Q: What does HSE06 give for the (001) facet of Br$_{4}$Rb$_{2}$Zn (space group P2$_{1}$/c) (top layer Br, then Rb, from the bulk band edges)?
A: The ionization potential is 6.85 eV.

Q: What does r2SCAN give for the (112) facet of Hf$_{3}$O$_{8}$Ti (space group I$\bar{4}$2m) (top layer 2 O, then O, from the bulk band edges)?
A: The ionization potential is 7.72 eV.

Task: estimate the HSE06 result for the (001) surface of ZrNbO4 (space group C2/m) (ending in O over NbO2, from the bulk band edges).
Answer: ionization potential 3.51 eV

Q: What does r2SCAN give for the (100) surface of Ba2TiSi2O8 (space group P4bm) (ending in O over Ba, from the bulk band edges)?
A: The ionization potential is 6.55 eV.

Task: estimate the HSE06 result for the (01$\bar{1}$2) facet of MoO$_{6}$Sr$_{3}$ (space group R$\bar{3}$) (top layer Sr, then 2 O and Sr, from the bulk band edges).
Answer: ionization potential 5.10 eV

Task: estimate the HSE06 result for the (110) facet of Ba$_{2}$Sb$_{2}$Zn (space group Ibam) (top layer Ba, then Sb, from the bulk band edges).
Answer: ionization potential 2.70 eV

Q: What does HSE06 give for the (101) facet of BeCu$_{2}$S$_{4}$Si (space group I$\bar{4}$2m) (top layer a half layer of Be, then S, from the bulk band edges)?
A: The ionization potential is 6.37 eV.

Task: estimate the r2SCAN result for the (110) facet of CaO$_{12}$Pd$_{3}$Ti$_{4}$ (space group Im$\bar{3}$) (top layer 2 O, then O, from the bulk band edges).
Answer: ionization potential 5.91 eV

Q: What does r2SCAN+rVV10 give for the (0001) surface of GeSb4Te6S (space group P-3m1) (ending in Te over Sb and Te, from the bulk band edges)?
A: The ionization potential is 4.57 eV.

Task: estimate the HSE06 result for the (10$\bar{1}$2) facet of CdTe$_{2}$Zn (space group P3m1) (top layer a half layer of Te, then Zn, from the bulk band edges).
Answer: ionization potential 6.13 eV

Task: estimate the r2SCAN result for the (01-12) surface of Ga3AlO6 (space group R-3) (ending in 2 O over 2 Ga, from the bulk band edges).
Answer: ionization potential 8.39 eV

Q: What does r2SCAN give for the (001) facet of AlIn$_{3}$N$_{4}$ (space group Cm) (top layer a half layer of In, then In and N, from the bulk band edges)?
A: The ionization potential is 4.95 eV.

Q: What does r2SCAN give for the (001) facet of Ag$_{2}$O$_{3}$Si (space group P2$_{1}$2$_{1}$2$_{1}$) (top layer Ag, then O, from the bulk band edges)?
A: The ionization potential is 5.24 eV.

Q: What does r2SCAN+rVV10 give for the (101) facet of Ag$_{2}$CdSe$_{2}$SiTe$_{2}$ (space group Fmm2) (top layer Se, then CdSi, from the bulk band edges)?
A: The ionization potential is 6.00 eV.

Task: estimate the r2SCAN result for the (112) facet of AgBiCr$_{2}$O$_{8}$ (space group I$\bar{4}$) (top layer O, then O and O, from the bulk band edges).
Answer: ionization potential 7.12 eV

Task: estimate the r2SCAN+U result for the (103) facet of BaFe$_{2}$O$_{5}$Y (space group P4/mmm) (top layer O, then Fe, O, YO$_{0.5}$ (out of YO) and O, from the bulk band edges).
Answer: ionization potential 4.45 eV

Q: What does HSE06 give for the (10-14) surface of GaRuF6 (space group R-3) (ending in F over F and GaRuF2, from the bulk band edges)?
A: The ionization potential is 8.38 eV.

Q: What does HSE06 give for the (001) facet of ClHoO$_{3}$Te (space group Pnma) (top layer Cl, then O, from the bulk band edges) (remark: 4f levels left out)?
A: The ionization potential is 7.72 eV.

Task: estimate the r2SCAN+rVV10 result for the (100) surface of Ba2ZnS3 (space group Pnma) (ending in Zn over S, from the bulk band edges).
Answer: ionization potential 5.16 eV

Q: What does r2SCAN give for the (110) surface of Nd3TaO7 (space group C2221) (ending in O over 2 O, from the bulk band edges) (remark: 4f levels left out)?
A: The ionization potential is 6.12 eV.

Q: What does r2SCAN give for the (10$\bar{1}$4) facet of CdMgO$_{2}$ (space group R$\bar{3}$m) (top layer O, then MgCd, from the bulk band edges)?
A: The ionization potential is 5.17 eV.

Q: What does r2SCAN give for a cubic perovskite cesium cadmium fluoride(100) slab (CdF₂ termination above CsF, from the bulk band edges)?
A: The ionization potential is 7.11 eV.

Q: What does HSE06 give for the (110) facet of Cu$_{2}$O$_{5}$Sr$_{3}$ (space group Immm) (top layer Sr$_{3}$Cu$_{2}$O$_{3}$, then 2 O, from the bulk band edges)?
A: The ionization potential is 4.54 eV.

Q: What does r2SCAN give for the (001) facet of CrP$_{4}$ (space group C2/c) (top layer 2 P, then Cr, from the bulk band edges)?
A: The ionization potential is 4.88 eV.

Q: What does r2SCAN+rVV10 give for the (110) surface of MgCd3Se4 (space group P-43m) (ending in Cd2Se2 over MgCdSe2, from the bulk band edges)?
A: The ionization potential is 6.25 eV.

Q: What does r2SCAN+rVV10 give for the (0001) facet of BaO (space group P6$_{3}$/mmc) (top layer BaO, then BaO, from the bulk band edges)?
A: The ionization potential is 3.09 eV.
In the lab, BaO (Fm-3m) shows an ionisation energy of 5 eV (photoemission threshold).

Q: What does HSE06 give for the (11$\bar{1}$) facet of Ag$_{2}$HgSSnTe$_{3}$ (space group Cm) (top layer Te, then Sn, from the bulk band edges)?
A: The ionization potential is 5.40 eV.

Q: What does r2SCAN+U give for the (010) facet of AgFe$_{2}$Mo$_{3}$O$_{12}$ (space group P$\bar{1}$) (top layer O, then O and AgO, from the bulk band edges)?
A: The ionization potential is 5.55 eV.

Task: estimate the r2SCAN+U result for the (10$\bar{1}$4) facet of 9R-BaMnO$_{3}$ (space group R$\bar{3}$m) (top layer a half layer of O, then Mn, from the bulk band edges).
Answer: ionization potential 6.12 eV

Task: estimate the HSE06 result for the (001) facet of Ca$_{3}$InN$_{3}$ (space group Cmcm) (top layer Ca$_{3}$InN$_{3}$, then Ca$_{3}$InN$_{3}$, from the bulk band edges).
Answer: ionization potential 3.89 eV

Task: estimate the HSE06 result for the (0001) facet of BBaF$_{2}$GaO$_{3}$ (space group P6$_{3}$/m) (top layer F, then Ba, from the bulk band edges).
Answer: ionization potential 7.28 eV

Task: estimate the HSE06 result for the (001) facet of InSTe (space group P2$_{1}$/c) (top layer InSTe, then InSTe, from the bulk band edges).
Answer: ionization potential 5.48 eV